At the rev-vdW-DF2//r2SCAN+rVV10 level, the reaction N-H* + SiCl4 → N-SiCl3* + HCl (first ligand exchange) on α-cristobalite SiO2(101) with 4.9 NH2 per nm² (1.63 nm² cell) (remark: r2SCAN+rVV10 missed its lab check on barriers; the surface is metastable, as it has a lower form) shows a forward barrier from the adsorbed state of 0.28 eV, a TS energy relative to isolated reactants of -0.12 eV, a reverse energy barrier from the product state before desorption of 0.13 eV and an overall kinetic barrier (largest E_later − E_earlier over all pairs of states, counting desorption) of 0.35 eV.